Simulation summary

compound; case; theory; remark; result
a Si vacancy near the interface of nitrided SiO2 on Si(110); 2.7 Å into the Si from interface 1, at a site bonded to 4 Si; HISS; "one site in one model; one charge is only metastable; a nearby site is lower; a lower state of another sort isn't counted; includes a wider rearrangement of the stack; its rebonding leaves an atom further out short of a bond; not converged with the cell's size; the same calculation in HSE06 missed its lab check"; defect level (+2/+1) above EV of silicon -0.01 eV
interstitial H near the interface of Al2O3 on Si(001); 7.9 Å into the Si from interface 2, the lower (001) face of Si against Al2O3, bonded to 2 Si at charge +1, bonded to 1 Si at charge -1; HISS; "one site in one model; a metastable level in HSE06; its depth differs with its charge; the same calculation in HSE06 missed its lab check"; defect level (+1/0) above EV of silicon 1.14 eV